[DFT-r2SCAN] WC-type NbN (space group P-6m2, No. 187): average DOS within approximately ±0.4 eV of the Fermi level = 0.103 states/eV per atom
[DFT-PBEsol] Ni3CoMoSi7 (space group R3m, No. 160), Ge-on-Si substitution (GeSi) (site 5 of 7), 1 in 21 (remark: doubtful: it relaxed to a cell whose proportions differ from the given one's by over 8%): average DOS within approximately ±0.4 eV of the Fermi level = 0.436 states/eV per atom